Compound & Symmetry & System & Method & Remark & Result \\
\hline
As vacancy near the As-terminated In$_{0.5}$Ga$_{0.5}$As(001)/Al$_2$O$_3$ interface & - & 6.8 Å into the In0.5Ga0.5As from interface 1, the upper As-terminated (001) face of In0.5Ga0.5As against Al2O3, at a site bonded to 2 Ga + 2 In, Fermi level at the VBM of In0.5Ga0.5As, against grey As & HISS & one site in one model; includes a wider rearrangement of the stack; not checked against measurements & formation energy (charge -2) 5.55 eV \\
corundum (alumina) & - & C$_\text{i}$ center, charge -2, no free-carrier scattering, 1e20 defects/cm³ & PBEsol (partly with r2SCAN force constants) + T-matrix and Boltzmann transport & the same calculation in r2SCAN missed its lab check on dopants that give free carriers; the defect's scattering is probably a little low & mean phonon-defect scattering rate from the force-constant change alone (2 THz) 3.2 ns⁻¹; mean phonon-defect scattering rate from the force-constant change alone (3 THz) 38 ns⁻¹; mean phonon-defect scattering rate from the force-constant change alone (4 THz) 140 ns⁻¹; mean phonon-defect scattering rate from the force-constant change alone (6 THz) 200 ns⁻¹; mean phonon-defect scattering rate from the force-constant change alone (8 THz) 200 ns⁻¹; mean phonon-defect scattering rate from the force-constant change alone (12 THz) 220 ns⁻¹ \\
bare Cu(110) & - & ordered monolayer of the thiol C10H5F17S (R-SH → RS* + ½ H2, R = 1H,1H,2H,2H-perfluorodecyl), 2.79 molecules per nm², 1 per cell & rev-vdW-DF2 & this kind of calculation missed its lab check; without the metal adatoms that real thiolates bind; such changes were mostly too negative; a thicker slab binds a little more weakly & change in work function on coating 0.25 eV \\
amorphous Ga-Zn oxide (Ga:Zn = 1:5) & - & Ga atom (neighbours O at 1.83, 1.85 and 1.86 Å; nearest metal Zn at 2.70 Å; 1.56 Å from the defect) with the most spin in its sphere at an O vacancy with one H 3.4 Å away (charge 0; as H on metal; the missing O was bonded to 1 Ga and 3 Zn; the metals nearest to the vacant site are Ga at 1.6 Å, Zn at 1.9 Å, Zn at 2.4 Å, Zn at 2.5 Å and Zn at 3.3 Å) & r2SCAN & a learned potential made the glass; the structure isn't a minimum in HSE06; this form is never the stable one in HSE06 & net s spin on the atom (in its PAW sphere) 0.065 electrons; net p spin on the atom (in its PAW sphere) 0.104 electrons; net d spin on the atom (in its PAW sphere) 0.011 electrons \\
single S atom inserted into amorphous Ti$_{42}$Si$_8$N$_{50}$ & - & in one cell, at the most stable site, with nearby atoms Ti 2.35, Ti 2.40, Ti 2.46, Ti 2.48, Si 2.61 Å away & r2SCAN & a most stable site has a host atom moved to another place, and a lower one may have been missed; a learned potential made the glass & Bader charge of S -1.16 e; rough partial volume of S 4.7 Å³; change in the cell's magnetic moment on adding S -0.83 μB; largest displacement of a host atom (one of N) 3.14 Å \\
non-crystalline GeS$_2$ & - & one CO molecule & transition-state theory on r2SCAN+rVV10 & not checked against measurements; a learned potential made the glass; uncertain by an order of magnitude or more; a real film may be far more permeable; in some cells the barrier is only a lower bound for its path, or one of the path's saddles is unconfirmed, so the barrier may be too low & log10 of the permeability in mol/(m s Pa) (dilute gas, 25 °C, median over 5 cells) -23.6; log10 of the permeability in mol/(m s Pa) (dilute gas, 200 °C, median over 5 cells) -20.4; log10 of the permeability in mol/(m s Pa) (dilute gas, 400 °C, median over 5 cells) -18.6 \\
Al$_2$Sc & Fd-3m, #227 & O$_\text{i}$–Vac$_\text{Sc}$ complex & r2SCAN & not checked against measurements & formation energy relative to that of O's most stable site (extreme Al-rich limit, where a native defect costs no energy) 0.61 eV; formation energy relative to that of O's most stable site (extreme Sc-rich limit, where a native defect costs no energy) 2.73 eV; formation energy relative to that of O's most stable site (chemical potentials midway between their two extremes) 1.67 eV \\
bare m-HfO$_2$(001) surface & - & surface O atom (bonded to 2 Hf, and to B of the adsorbate; 0.1 Å above the adsorbate-free surface's top heavy atom; one of 2 alike) beside reacted BF3 (split into BF2 (on Hf and O) and F (on Hf)), coverage 0.95 per nm² & r2SCAN on r2SCAN+rVV10 geometries & the surface is metastable, as it has a lower form; other products may be lower & Bader charge of O (ground state) -1.47 e; Bader charge of O (with the core hole, counting its charge) -0.85 e; range of the initial-state O 1s shifts over the like atoms (highest less lowest) 0.18 eV \\
bare Pt(111) & - & ordered monolayer of the carboxylic acid C7H5F9O2 (R-COOH → RCOO* + ½ H2, R = 1H,1H,2H,2H-perfluorohexyl), 3 molecules per nm², 1 per cell & BEEF-vdW on rev-vdW-DF2 geometries & not checked against measurements & reaction energy per molecule (from the uncoated surface and the gas, negative if favourable) -0.41 eV; work function of the uncoated surface 5.92 eV \\
amorphous InGaZnO$_4$ (a-InGaZnO$_4$) & - & nearest metal to an H on metal at an O vacancy holding one H (charge -1; with two electrons trapped on metals) & r2SCAN ΔSCF & not checked against measurements; a learned potential made the glass; without the cell's charged background, about 0.2 eV higher per unit of positive charge; most sites may ionize in a larger cell; some sites aren't minima in HSE06; some sites include a lasting rearrangement of the glass; most sites are probably less stable than at charge +1 & core-level Ga 2p binding-energy shift (relative to its element's mean in the defect-free film, mean over 24 sites where that is Ga) -0.18 eV; core-level Ga 2p binding-energy shift (relative to its element's mean in the defect-free film, lowest of 24 sites where that is Ga) -0.63 eV; core-level Ga 2p binding-energy shift (relative to its element's mean in the defect-free film, highest of 24 sites where that is Ga) 0.22 eV; core-level Ga 2p binding-energy shift (relative to its element's mean in the defect-free film, mean over the 13 sites where it's bonded to 3 O and 1 H) -0.14 eV; core-level Ga 2p binding-energy shift (relative to its element's mean in the defect-free film, mean over the 10 sites where it's bonded to 4 O and 1 H) -0.21 eV \\
gaseous ZnMe(NHMe) & - & name: methyl(methylamido)zinc & binary-encounter-Bethe (BEB) theory on G0W0 levels//ωB97X-D3(BJ) & not checked against measurements & total electron-impact ionization cross section at 70 eV 11.9 Å²; total electron-impact ionization cross section at 100 eV 11.9 Å²; total electron-impact ionization cross section at 200 eV 9.94 Å²; total electron-impact ionization cross section at 500 eV 6.27 Å²; total electron-impact ionization cross section at 1000 eV 3.96 Å² \\
gaseous SnF(OH)2 & - & name: fluorodihydroxotin & binary-encounter-Bethe (BEB) theory on G0W0 levels//ωB97X-D3(BJ) & not checked against measurements & electron energy at the peak of the ionization cross section 88 eV \\
reaction Ti(CH3)Cl3* → Ti(CH3)Cl2* + Cl* on Al-terminated γ-TiAl(110) precovered with 6.6 C2H5 per nm² & - & 1.37 nm² cell & harmonic transition-state theory on optB88-vdW//rev-vdW-DF2 & the same calculation in rev-vdW-DF2 missed its lab check on clean surfaces' barriers; the barrier may be far too high, as the path may not begin at the reactant's lowest pose; the surface itself rearranges; the layer rearranges into a higher form than its reference, and a lower one may exist; may include a further rebuilding of the surface; the barrier may be far too high, as the top wasn't joined to the reactant; no saddle, as the path falls straight to the products; may be too fast, as any rise to the separated fragments isn't counted & log10 of the reaction probability per collision from the gas (300 °C, if the layer doesn't block it) -18.2 \\
monolayer-H-covered 4H-SiC(000-1), one H per top-layer C atom & - & etch step (*Si)3CH + Br(g) → (*Si)3C• + HBr(g) (Br• taking H), 0.98 nm² cell & r2SCAN+rVV10 & on the hexagonally stacked one of this polytype's two terraces; without the halogen atom's spin-orbit coupling & zero-point correction to the reaction energy (from the separated reactants to the separated products) -0.13 eV \\
β-Si$_3$N$_4$(0001) slab capped with 6.0 NH$_2$/nm² and 6.0 NH/nm² & - & etch step (*N)2(*NH)SiF + HF(g) + H2O(g) → (*N)2SiF2···*NH2 + H2O(g) (HF adding across the Si-N back bond (to *NH), with H2O as the proton's relay; biaxially strained by -4%), 1.38 nm² cell & HSE06-D3(BJ)//r2SCAN+rVV10 with a ωB97M-V cluster correction & not checked against measurements & co-adsorption energy of both molecules before reaction (negative if bound) -1.36 eV \\
a-In-Zn-O (cation ratio In:Zn = 1:2) & - & O vacancy (charge +2) & r2SCAN & not checked against measurements; a learned potential made the glass; with the core hole its sign may differ; some sites aren't minima in HSE06; some sites include a lasting rearrangement of the glass & scatter (1σ) of the initial-state O 1s binding-energy shift (among 31 sites, each averaged over the O within 4 Å of the defect, relative to the same atoms without it) 0.12 eV \\
a-In-Ga-O (cation ratio In:Ga = 1:1) & - & hydroxyl's O at an O vacancy holding two H (charge +2) & r2SCAN ΔSCF & a learned potential made the glass; some sites aren't minima in HSE06 & scatter (1σ) of the core-level O 1s binding-energy shift (over 8 sites) 0.20 eV \\
amorphous multicomponent oxide with In, Ga and Zn cations in a mole ratio of 2:3:1 & - & mean spectrum of 8 random O atoms, defect-free, quenched sample 4, 1 eV broadening, energy scale calibrated to ZnO's measured peak & r2SCAN with a full core hole & not checked against measurements; a learned potential made the glass & peak cross-section of the O K-edge absorption (1st of 2 peaks) 0.83 Mb; peak cross-section of the O K-edge absorption (2nd of 2 peaks) 0.88 Mb \\
an extra Ge atom in amorphous Ta39Al14N47 & - & relaxed from the largest voids, mean over sites & r2SCAN & not checked against measurements; a learned potential made the glass & solution energy (against bulk Ge) 2.36 eV \\
MoOI$_3$* → MoI$_3$* + O* on the Si-terminated Mo$_5$Si$_3$(110) surface & - & - & rev-vdW-DF2 & this method missed its lab check & activation barrier from the adsorbed reactant 0.18 eV \\
amorphous multicomponent oxide with In, Ga and Zn cations in a mole ratio of 3:1:1 & - & O atom (of those within 4 Å) whose 1s level changes most at an O vacancy (charge 0) & r2SCAN with half a core hole & such values missed their lab check; a learned potential made the glass; some sites may ionize in a larger cell; some sites aren't minima in HSE06; some sites include a lasting rearrangement of the glass & onset of the O K-edge absorption (where the cross-section reaches 0.25 Mb, with 1 eV broadening, calibrated to ZnO's measured peak, mean over the 6 sites where it's bonded to 3 In) 530.48 eV; onset of the O K-edge absorption (where the cross-section reaches 0.25 Mb, with 1 eV broadening, calibrated to ZnO's measured peak, mean over the 4 sites where it's bonded to 3 In and 1 Ga) 531.47 eV; onset of the O K-edge absorption (where the cross-section reaches 0.25 Mb, with 1 eV broadening, calibrated to ZnO's measured peak, mean over the 3 sites where it's bonded to 1 In, 1 Ga and 2 Zn) 531.88 eV; centroid of the O K-edge absorption (over 528 to 548 eV, with 1 eV broadening, calibrated to ZnO's measured peak, mean over 31 sites) 538.53 eV; centroid of the O K-edge absorption (over 528 to 548 eV, with 1 eV broadening, calibrated to ZnO's measured peak, lowest of 31 sites) 537.81 eV; centroid of the O K-edge absorption (over 528 to 548 eV, with 1 eV broadening, calibrated to ZnO's measured peak, highest of 31 sites) 539.07 eV \\
bare Ir(111) & - & Cl atom (in Cl4Ta; bonded to Ta, and to Ir of the surface; one of 3 alike) of the adsorbed product of the step TaCl5 → TaCl4* + Cl*, coverage 0.98 per nm² & r2SCAN ΔSCF on r2SCAN+rVV10 geometries & not checked against measurements; the product may have lower forms & core-level Cl 2p3/2 binding-energy shift (relative to Cl bonded to Ta in gaseous TaCl5, a mean over 5 such atoms, after adding the adsorbate-free surface's work function) -1.73 eV; initial-state part of the Cl 2p3/2 shift (relative to Cl bonded to Ta in gaseous TaCl5, a mean over 5 such atoms, after adding the adsorbate-free surface's work function) 0.74 eV; final-state (screening) part of the Cl 2p3/2 shift (relative to Cl bonded to Ta in gaseous TaCl5, a mean over 5 such atoms, after adding the adsorbate-free surface's work function) -2.47 eV \\
wurtzite aluminum nitride & P6$_3$mc, #186 & Zn$_\text{Al}$–Zn$_\text{Al}$ complex, charge +1, spin 3/2, about Cs symmetry, nucleus: Al with 4 N at 1.86 to 1.89 Å, 1.89 Å from the atom with the most spin & HSE06 & the isotropic part lacks core polarization & isotropic ²⁷Al hyperfine coupling a -16.0 MHz; axial ²⁷Al hyperfine coupling b (A∥ = a + 2b) 0.51 MHz \\
(101) surface of α-cristobalite SiO$_2$ with 4.9 Q³ silanols/nm² & - & band of the antisymmetric C-H stretch of CH3 bonded to Si (6 modes per cell) at the reacting site before the step O-SiMe3* + Si2Cl6 → O-Si(SiCl3)Cl2* + SiMe3Cl (earlier: SiMe3(NMe2) binds at O-H and loses NMe2 as HNMe2; SiCl3 = trichlorosilyl), 1.6 nm² cell & PBEsol & not checked against measurements & infrared intensity (per cell, field normal to the surface) 7.8 km/mol \\